Computed values

rev-vdW-DF2 predicts that Ti2Br3ClI2 (space group No. 6) has an average DOS within approximately ±0.2 eV of the Fermi level of 0.760 states/eV per atom.
TASK gives MoRh2Ga (space group No. 139) an average DOS within approximately ±0.2 eV of the Fermi level of 0.661 states/eV per atom and an average Fermi velocity of 3.690 10⁵ m/s.
LDA gives Ta2W3Ti2 (space group No. 166) an average DOS within approximately ±0.2 eV of the Fermi level of 1.216 states/eV per atom.
OFR2 predicts that V5W3 (space group P4/mmm) has an average DOS within approximately ±0.2 eV of the Fermi level of 1.124 states/eV per atom.
LDA gives Rh2CoAl3 (space group No. 123) an average DOS within approximately ±0.2 eV of the Fermi level of 0.338 states/eV per atom and a largest local spin magnetic moment μ_spin of 0.000 Bohr magnetons.
HSE predicts that Mg4Rh2PtAu (space group No. 166) has an average DOS within approximately ±0.2 eV of the Fermi level of 0.125 states/eV per atom.
r²SCAN gives TaCo4Cu (space group No. 216) (+3% biaxial strain parallel to (001)) an average DOS within approximately ±0.2 eV of the Fermi level of 0.967 states/eV per atom, a degree of spin polarisation around EF of -52.25 % and a largest local spin magnetic moment μ_spin of 1.565 Bohr magnetons.
LDA gives CoPt3Ni2Si3 (space group No. 44) (uniaxial strain ∥ [001]: +1%) an average DOS within approximately ±0.2 eV of the Fermi level of 0.694 states/eV per atom.